| Compound | Space group | Theory | Remark | V/N [Å^3/atom] |
|---|---|---|---|---|
| Mo2Ag2CoAl3 | P4mm | DFT-r2SCAN | - | 15 |
| Ru11Si5 | Pm-3m | HISS | doubtful: the cell isn't fully relaxed | 13 |